First-principles data

Within r²SCAN, trigonal BaAs2O6 (P-31m) (absolute temperature 600 K) is found to have a median velocity of phonons carrying heat along the best-conducting direction of 2.5 km s⁻¹ and a median phonon lifetime (heat-carrying modes, κ_max direction) of 2.6 ps.

rhombohedral NaTbS2 (R-3m) (absolute temperature 600 K) was studied in r²SCAN, where its median phonon group velocity (heat-carrying modes, minimum-κ direction) equals 2.0 km s⁻¹ and its median lifetime of heat-carrying phonons along the direction of lowest thermal conductivity equals 13 ps.

Within r2SCAN+U+rVV10, NiHfCl6 (P-31c) (at 300 K) is found to have a median velocity of phonons carrying heat along the best-conducting direction of 1.7 km s⁻¹ and a median phonon lifetime (heat-carrying modes, κ_max direction) of 11 ps.

Within r2SCAN+U, rhombohedral Sr3ScCrO6 (R-3c) (absolute temperature 600 K) is found to have a median phonon group velocity (heat-carrying modes, minimum-κ direction) of 2.5 km s⁻¹ and a median lifetime of heat-carrying phonons along the direction of lowest thermal conductivity of 3.7 ps.

Within r²SCAN, orthorhombic CaLuO(BO3) (Pnma) (absolute temperature 600 K) is found to have a median phonon group velocity (heat-carrying modes, minimum-κ direction) of 2.3 km s⁻¹ and a median lifetime of heat-carrying phonons along the direction of lowest thermal conductivity of 3.5 ps.

monoclinic CrSnSe3 (P21/m) (absolute temperature 600 K) was studied in r2SCAN+rVV10, where its median velocity of phonons carrying heat along the best-conducting direction equals 1.8 km s⁻¹ and its median phonon lifetime (heat-carrying modes, κ_max direction) equals 7.1 ps.

SrP8N14 (Cmcm) (at 600 K) was studied in r²SCAN, where its median phonon group velocity (heat-carrying modes, minimum-κ direction) equals 2.8 km s⁻¹ and its median lifetime of heat-carrying phonons along the direction of lowest thermal conductivity equals 16 ps.

Na2PdO3 (C2/m) (at 300 K) was studied in r²SCAN, where its median phonon group velocity (heat-carrying modes, minimum-κ direction) equals 2.2 km s⁻¹ and its median lifetime of heat-carrying phonons along the direction of lowest thermal conductivity equals 12 ps.

Within r2SCAN+rVV10, triclinic C22H12MnO8 (P-1) (absolute temperature 300 K) is found to have a median velocity of phonons carrying heat along the best-conducting direction of 2.9 km s⁻¹ and a median phonon lifetime (heat-carrying modes, κ_max direction) of 4.2 ps.

gamma-copper(II) molybdate (absolute temperature 300 K) was studied in r²SCAN, where its median velocity of phonons carrying heat along the best-conducting direction equals 2.2 km s⁻¹ and its median phonon lifetime (heat-carrying modes, κ_max direction) equals 9.9 ps.

monoclinic CrTeSe4 (P2/m) (absolute temperature 300 K) was studied in r2SCAN+rVV10, where its median phonon group velocity (heat-carrying modes, minimum-κ direction) equals 0.96 km s⁻¹ and its median lifetime of heat-carrying phonons along the direction of lowest thermal conductivity equals 43 ps.

Within r²SCAN, rhombohedral potassium beryllium fluoroborate (R32) (absolute temperature 300 K) is found to have a median velocity of phonons carrying heat along the best-conducting direction of 3.2 km s⁻¹ and a median phonon lifetime (heat-carrying modes, κ_max direction) of 1.1 ps.

AlMoO3 (P21/m) (at 300 K) was studied in r2SCAN+U, where its median phonon group velocity (heat-carrying modes, minimum-κ direction) equals 2.3 km s⁻¹ and its median lifetime of heat-carrying phonons along the direction of lowest thermal conductivity equals 47 ps.

orthorhombic MnSbSe2Br (Pnma) (absolute temperature 300 K) was studied in r2SCAN+rVV10, where its median velocity of phonons carrying heat along the best-conducting direction equals 1.3 km s⁻¹ and its median phonon lifetime (heat-carrying modes, κ_max direction) equals 6.7 ps.

monoclinic TlCuAsO4 (C2/c) (absolute temperature 300 K) was studied in r²SCAN, where its median velocity of phonons carrying heat along the best-conducting direction equals 1.2 km s⁻¹ and its median phonon lifetime (heat-carrying modes, κ_max direction) equals 1.5 ps.

orthorhombic Ca2CuCoN2 (Pmmm) (absolute temperature 300 K) was studied in r²SCAN, where its median phonon group velocity (heat-carrying modes, minimum-κ direction) equals 2.0 km s⁻¹ and its median lifetime of heat-carrying phonons along the direction of lowest thermal conductivity equals 16 ps.